[DFT (PBEsol)] Ca2HfRuO6 (I4/m, tetragonal): atomic volume = 12.0 Å³/atom
[PBEsol+D3] Ga2PAs (100) (C2/m, monoclinic), slab thickness = 19.7 Å: ionization energy = 4.57 eV
[BLYP] hafnium indium carbide MAX phase, neutral antisite Hf on the In sublattice (Hf_In), simulation box of 32 atoms: density of states within about 0.4 eV of the Fermi energy = 0.417 states/eV per atom
[PBE+D3(BJ)] Bi2InSbTe6 (Pm, monoclinic), nanosheet, 1-layer (remark: doubtful): ionization energy = 5.08 eV
[DFT (PBE)] Hf3WO8 (100) (Cmmm, orthorhombic), slab thickness = 6.8 Å: surface energy = 0.75 J/m^2
[DFT (PBE)] rock-salt hafnium(III) nitride, C incorporated on the N sublattice (C_N), 1-in-16 replacement: a = 4.551 angstrom, avg. dopant–NN distance (6 neighbors) = 2.255 angstrom, volume change per atom = 0.464 %
[DFT (PBE)] alpha-cristobalite silicon(IV) oxide (001) (P41212, tetragonal), slab thickness = 8.9 Å: EA = 4.51 eV; vs measured: SiO2 (phase not stated): electron affinity 0.9 eV
[DFT-LDA] Ga3P2As (Imm2), (010) surface, 5.8 Å film: surface energy = 1.04 J/m^2
[PBE+D3(BJ)] lithium selenate (Cmcm, orthorhombic): hole eff. mass (directional harmonic avg.) = 2.356 m_0
[DFT (PBE)] SnC (P63mc), (10-10) surface, 6.2 Å film, hydrogen-capped (remark: doubtful: it includes the strain energy of another functional's geometry): excess energy per unit surface area vs. the bulk and free H2 molecules = -0.188 J/m^2
[DFT (PBE)] aluminum orthoniobate (010) (Pbcn, orthorhombic), slab thickness = 11.3 Å (remark: doubtful: it includes the strain energy of another functional's geometry): surface energy = 0.95 J/m^2
[DFT (r2SCAN)] SnPt2Se6 (R-3, rhombohedral), neutral antisite Se on the Sn sublattice (Se_Sn), 36-atom cell, chemical potentials of the pure elements (remark: doubtful: it includes the strain energy of another functional's geometry): formation enthalpy = 2.08 eV